| Formula | Space group | System | expt. | Method | Remark | Result |
|---|---|---|---|---|---|---|
| ZnO | P3m1, trigonal | -2.4% biaxial strain in the (0001) plane | unstrained ZnO (P63mc): band gap 3.2 eV (bulk) | HSE06 | - | calculated VBM–CBM gap 2.4 eV |
| K6OSI2 | Fm-3m | - | - | HSE06 | - | formation energy -1.3 eV per atom |
| MgZn₃S₂Te₂ | R3m, rhombohedral | - | - | vdW-DF3-opt1 | - | calculated direct band gap 0.313 eV |
| Rh₂CuAl₅ | Pm, monoclinic | - | - | HSE06 | doubtful: it includes the strain energy of another functional's geometry | formation energy -0.7 eV per atom |
| BaRaCaSeO₆ | F4̄3m, cubic | on the lattice of BaRaCaTeO6 | - | PBEsol+D3(BJ) | - | static dielectric constant κ 21 |
| Cs₂NaNbSe₄ | I4̄2m, tetragonal | - | - | LDA | - | electron band mass 0.70 m_e |
| Mg₄PdAg₂ | R3̄m, rhombohedral | - | - | GGA-PBEsol | - | calculated VBM–CBM gap 0.0 eV |
| Na₂PbGeS₄ | I4̄2m, tetragonal | - | - | r2SCAN+rVV10+SOC | - | formation energy -0.9 eV per atom |
| B₂NP | R3m, rhombohedral | - | - | GFN1-xTB (tight binding) | without LO-TO splitting | highest-frequency Γ mode without LO–TO splitting 953 1/cm |
| AlIn₃O₄F₄ | P3m1, trigonal | - | - | GGA-PBEsol | - | static dielectric constant κ 9 |
| LaAl₂Sb | P4/mmm, tetragonal | - | - | GGA-PBEsol | - | bulk modulus K 66 GPa |
| Pt2Cu3 | R-3m | +2.4% biaxial strain in the (0001) plane | - | MEAM (force field) | - | strain energy 12.82 meV per atom; average in-plane stress (tensile positive) 5.957 GPa |